Calculated properties

Q: What does r²SCAN give for a substitutional indium impurity at the palladium site (next to 4 Ag, 2 Nb and 6 Pd) in NbPd₅Ag₂ in I4/mmm (1 of 20 replaced)?
A: The lattice constant a is 3.982 angstrom, the unit cell dimension c is 16.03 angstrom, the mean dopant-site bond length (CN = 12) is 2.858 angstrom and the volume change per atom is 1.293 %.

Task: estimate the r²SCAN result for a substitutional sulfur impurity at the boron site (site 4 of 4) in TiNb₃B₄ in Pmm2 (1 of 16 replaced).
Answer: lattice constant a 3.164 angstrom, lattice parameter b 3.292 angstrom, unit cell dimension c 8.712 angstrom, mean dopant-site bond length (CN = 2) 2.117 angstrom and volume change per atom 1.268 %